DFT results

| Crystal | Space group | System | Functional | Remark | Isotropic hyperfine constant a(²⁹Si) [MHz] | A_dip(²⁹Si) (A∥ = A_iso + 2A_dip) [MHz] |
|---|---|---|---|---|---|---|
| silicon | - | complex of substitutional Sb and a single vacancy, charge -2, spin 1/2, about D3d symmetry, nucleus: Si with 4 Si at 2.36 Å, 3.84 Å from the atom with the most spin, mean of 6 alike | hybrid DFT (HSE06) | probably depends on the cell's size; sensitive to the k-mesh; rough, as it's sensitive to the k-mesh; the isotropic part lacks core polarization | -4.36 | -0.13 |
| 4H-silicon carbide | - | complex of Al on the Si site and a C vacancy, 4H polytype, charge -2, spin 1/2, on the hexagonal site of Si and the quasi-cubic site of C, about Cs symmetry, nucleus: Si with 4 C at 1.87 to 1.90 Å, 3.13 Å from the atom with the most spin, mean of 2 alike | hybrid DFT (HSE06) | rough, as it's sensitive to the k-mesh; the isotropic part lacks core polarization | -9.99 | -2.33 |
| beta-silicon nitride | No. 176 | Si vacancy, charge -1, spin 1/2, about C1 symmetry, nucleus: Si with 4 N at 1.73 to 1.74 Å, 3.92 Å from the atom with the most spin | r2SCAN on HSE06 geometries | the isotropic part lacks core polarization | 3.38 | -0.52 |
| α-quartz silica | - | Cu on the Si site, charge -1, spin 1, about C2 symmetry, nucleus: Si with 4 O at 1.58 to 1.63 Å, 3.14 Å from the atom with the most spin, mean of 2 alike | r2SCAN on HSE06 geometries | the isotropic part lacks core polarization | 0.14 | -0.74 |